Simulation summary

AlGa4PAs4 (space group R3m) by PBEsol -> CBM effective mass 0.06 m_0
BiZnPTe (space group R$\bar{3}$m) by r²SCAN+D3(BJ) (remark: doubtful) -> CBM effective mass 0.25 m_0
Mo$_2$S$_2$SeTe, sheet, strained +1.6% along both in-plane axes by HSE12s -> CBM effective mass 0.42 m_0
AgAlS$_2$O$_8$ (space group C2/m) by r2SCAN -> CBM effective mass 0.61 m_0